Calculated properties

amorphous In-Ga-Zn oxide (In:Ga:Zn = 1:3:2), Zn atom (neighbours O at 1.88, 1.95, 1.96 and 2.27 Å; nearest metal Ga at 2.94 Å; 4.4 Å from the defect) at an O vacancy (charge +1; the missing O was bonded to 3 Ga; nearest metals Ga at 1.7 Å, Ga at 1.9 Å, Ga at 2.2 Å, Ga at 3.4 Å and Ga at 3.5 Å) by r2SCAN (remark: not checked against measurements; a learned potential made the glass; the isotropic part lacks core polarization; this form is never the stable one in HSE06) => ⁶⁷Zn Fermi contact coupling constant 6.5 MHz, ⁶⁷Zn hyperfine principal value (smallest in magnitude) 5.6 MHz, principal ⁶⁷Zn hyperfine coupling constant of intermediate magnitude 6.3 MHz, principal ⁶⁷Zn hyperfine coupling constant of largest magnitude 7.4 MHz
non-crystalline Ga-Zn oxide of metal composition Ga:Zn = 1:2, Zn atom (neighbours O at 1.94, 1.99, 2.02 and 2.07 Å; nearest metal Ga at 3.00 Å; 3.81 Å from the defect) at interstitial H (charge 0; as H on metal; nearest metals Zn at 1.7 Å, Zn at 1.9 Å, Ga at 2.9 Å, Zn at 3.6 Å and Ga at 3.7 Å) by LAK on r2SCAN geometries (remark: a learned potential made the glass; the structure isn't a minimum in HSE06; the isotropic part lacks core polarization; this form is never the stable one in HSE06) => ⁶⁷Zn Fermi contact coupling constant -6.5 MHz, ⁶⁷Zn hyperfine principal value (smallest in magnitude) -5.5 MHz, principal ⁶⁷Zn hyperfine coupling constant of intermediate magnitude -6.5 MHz, principal ⁶⁷Zn hyperfine coupling constant of largest magnitude -7.4 MHz
amorphous In-Ga-Zn-O (In:Ga:Zn = 1:1:4), Zn atom (neighbours O at 1.97, 2.02, 2.03, 2.22 and 2.35 Å; H at 1.88 Å; nearest metal Zn at 2.99 Å; 1.88 Å from the defect) at interstitial H (charge 0; as H on metal; nearest metals Zn at 1.8 Å, Zn at 1.9 Å, Zn at 2.9 Å, Zn at 2.9 Å and Ga at 3.2 Å) by r2SCAN (remark: a learned potential made the glass; the isotropic part lacks core polarization; this form is never the stable one in HSE06) => ⁶⁷Zn Fermi contact coupling constant -37.7 MHz, ⁶⁷Zn hyperfine principal value (smallest in magnitude) -28.7 MHz, principal ⁶⁷Zn hyperfine coupling constant of intermediate magnitude -36.5 MHz, principal ⁶⁷Zn hyperfine coupling constant of largest magnitude -47.8 MHz
amorphous form of InGaZnO4, Zn atom (neighbours O at 1.92, 1.94 and 1.99 Å; nearest metal Ga at 2.90 Å; 4.47 Å from the defect) with the most spin in its sphere at an O vacancy holding one H (charge 0; as H on metal; the missing O was bonded to 3 In and 1 Ga; nearest metals Ga at 1.7 Å, In at 2.0 Å, In at 2.3 Å, In at 2.5 Å and Ga at 3.4 Å) by HSE06 on r2SCAN geometries (remark: not checked against measurements; a learned potential made the glass; the isotropic part lacks core polarization; this form is never the stable one in HSE06) => ⁶⁷Zn Fermi contact coupling constant 344 MHz, ⁶⁷Zn hyperfine principal value (smallest in magnitude) 333 MHz, principal ⁶⁷Zn hyperfine coupling constant of intermediate magnitude 334 MHz, principal ⁶⁷Zn hyperfine coupling constant of largest magnitude 364 MHz
non-crystalline Ga-Zn oxide of metal composition Ga:Zn = 1:5, Zn atom (neighbours O at 1.92, 1.92 and 2.01 Å; nearest metal Zn at 2.53 Å; 2.18 Å from the defect) at an O vacancy (charge +1; the missing O was bonded to 5 Zn; nearest metals Zn at 2.2 Å, Zn at 2.2 Å, Zn at 2.3 Å, Zn at 2.4 Å and Zn at 2.7 Å) by LAK on r2SCAN geometries (remark: not checked against measurements; a learned potential made the glass; it may ionize in a larger cell; the isotropic part lacks core polarization; this form is never the stable one in HSE06) => ⁶⁷Zn Fermi contact coupling constant 147 MHz, ⁶⁷Zn hyperfine principal value (smallest in magnitude) 136 MHz, principal ⁶⁷Zn hyperfine coupling constant of intermediate magnitude 139 MHz, principal ⁶⁷Zn hyperfine coupling constant of largest magnitude 167 MHz
amorphous Ga-Zn oxide (Ga:Zn = 1:1), Zn atom (neighbours O at 1.92, 1.93, 1.97 and 2.02 Å; nearest metal Ga at 2.93 Å; 4.9 Å from the defect) at an O vacancy holding one H (charge 0; as H on metal; the missing O was bonded to 2 Ga and 1 Zn; nearest metals Ga at 1.9 Å, Ga at 1.9 Å, Zn at 2.0 Å, Ga at 3.6 Å and Ga at 3.6 Å) by HSE06 on r2SCAN geometries (remark: not checked against measurements; a learned potential made the glass; it may ionize in a larger cell; the isotropic part lacks core polarization; this form is never the stable one in HSE06) => ⁶⁷Zn Fermi contact coupling constant 15.1 MHz, ⁶⁷Zn hyperfine principal value (smallest in magnitude) 14.3 MHz, principal ⁶⁷Zn hyperfine coupling constant of intermediate magnitude 14.8 MHz, principal ⁶⁷Zn hyperfine coupling constant of largest magnitude 16.4 MHz
amorphous In-Zn oxide (In:Zn = 1:3), Zn atom (neighbours O at 1.91, 1.92 and 2.01 Å; nearest metal Zn at 3.01 Å; 2.0 Å from the defect) at an O vacancy (charge +1; the missing O was bonded to 1 In and 3 Zn; nearest metals Zn at 1.8 Å, Zn at 2.0 Å, Zn at 2.4 Å, In at 2.6 Å and Zn at 3.1 Å) by r2SCAN (remark: not checked against measurements; a learned potential made the glass; it may ionize in a larger cell; the isotropic part lacks core polarization; this form is never the stable one in HSE06) => ⁶⁷Zn Fermi contact coupling constant 130 MHz, ⁶⁷Zn hyperfine principal value (smallest in magnitude) 121 MHz, principal ⁶⁷Zn hyperfine coupling constant of intermediate magnitude 124 MHz, principal ⁶⁷Zn hyperfine coupling constant of largest magnitude 143 MHz
amorphous In-Ga-Zn-O (In:Ga:Zn = 1:3:6), Zn atom (neighbours O at 1.93, 1.99, 2.00 and 2.24 Å; H at 1.70 Å; nearest metal Zn at 2.78 Å; 1.7 Å from the defect) at interstitial H (charge 0; as H on metal; nearest metals Zn at 1.7 Å, Zn at 1.7 Å, Zn at 2.6 Å, Zn at 3.3 Å and Ga at 3.4 Å) by r2SCAN (remark: a learned potential made the glass; the structure isn't a minimum in HSE06; the isotropic part lacks core polarization; this form is never the stable one in HSE06) => ⁶⁷Zn Fermi contact coupling constant -54.5 MHz, ⁶⁷Zn hyperfine principal value (smallest in magnitude) -43.4 MHz, principal ⁶⁷Zn hyperfine coupling constant of intermediate magnitude -49.5 MHz, principal ⁶⁷Zn hyperfine coupling constant of largest magnitude -70.7 MHz
amorphous Ga-Zn oxide (Ga:Zn = 2:1), Zn atom (neighbours O at 1.93, 1.95, 1.99 and 2.01 Å; nearest metal Zn at 2.86 Å; 4.47 Å from the defect) at an O vacancy holding two H (charge +1; as two H on metals; the missing O was bonded to 2 Ga and 1 Zn; nearest metals Zn at 1.8 Å, Ga at 1.9 Å, Ga at 2.2 Å, Ga at 3.0 Å and Ga at 3.3 Å) by r2SCAN (remark: a learned potential made the glass; the structure isn't a minimum in HSE06; the isotropic part lacks core polarization; this form is never the stable one in HSE06) => ⁶⁷Zn Fermi contact coupling constant -5.6 MHz, ⁶⁷Zn hyperfine principal value (smallest in magnitude) -2.2 MHz, principal ⁶⁷Zn hyperfine coupling constant of intermediate magnitude -6.2 MHz, principal ⁶⁷Zn hyperfine coupling constant of largest magnitude -8.5 MHz
non-crystalline In-Zn oxide of metal composition In:Zn = 1:5, Zn atom (neighbours O at 1.94, 1.98 and 2.02 Å; H at 1.68 Å; nearest metal Zn at 2.97 Å; 1.68 Å from the defect) at interstitial H (charge 0; as H on metal; nearest metals Zn at 1.7 Å, Zn at 1.7 Å, In at 2.8 Å, Zn at 3.0 Å and In at 3.0 Å) by r2SCAN (remark: a learned potential made the glass; the structure isn't a minimum in HSE06; the isotropic part lacks core polarization; this form is never the stable one in HSE06) => ⁶⁷Zn Fermi contact coupling constant -6.9 MHz, ⁶⁷Zn hyperfine principal value (smallest in magnitude) 1.2 MHz, principal ⁶⁷Zn hyperfine coupling constant of intermediate magnitude -10.1 MHz, principal ⁶⁷Zn hyperfine coupling constant of largest magnitude -11.9 MHz
amorphous In-Ga-Zn-O (In:Ga:Zn = 2:1:2), Zn atom (neighbours O at 1.93, 1.98 and 1.98 Å; nearest metal Ga at 2.85 Å; 1.85 Å from the defect) with the most spin in its sphere at an O vacancy (charge +1; the missing O was bonded to 1 In, 1 Ga and 1 Zn; nearest metals Zn at 1.8 Å, In at 1.9 Å, Ga at 2.4 Å, Zn at 3.0 Å and In at 3.3 Å) by HSE06 on r2SCAN geometries (remark: not checked against measurements; a learned potential made the glass; the isotropic part lacks core polarization; this form is never the stable one in HSE06) => ⁶⁷Zn Fermi contact coupling constant 277 MHz, ⁶⁷Zn hyperfine principal value (smallest in magnitude) 267 MHz, principal ⁶⁷Zn hyperfine coupling constant of intermediate magnitude 269 MHz, principal ⁶⁷Zn hyperfine coupling constant of largest magnitude 296 MHz
amorphous In-Ga-Zn-O (In:Ga:Zn = 1:1:2), Zn atom (neighbours O at 1.89, 1.92 and 1.97 Å; nearest metal Zn at 2.69 Å; 2.05 Å from the defect) at an O vacancy holding one H (charge 0; as H on metal; the missing O was bonded to 2 In and 2 Zn; nearest metals In at 1.9 Å, Zn at 2.0 Å, Zn at 2.2 Å, In at 2.7 Å and Zn at 3.5 Å) by HSE06 on r2SCAN geometries (remark: not checked against measurements; a learned potential made the glass; the isotropic part lacks core polarization; this form is never the stable one in HSE06) => ⁶⁷Zn Fermi contact coupling constant -7.3 MHz, ⁶⁷Zn hyperfine principal value (smallest in magnitude) -1.1 MHz, principal ⁶⁷Zn hyperfine coupling constant of intermediate magnitude -9.0 MHz, principal ⁶⁷Zn hyperfine coupling constant of largest magnitude -11.7 MHz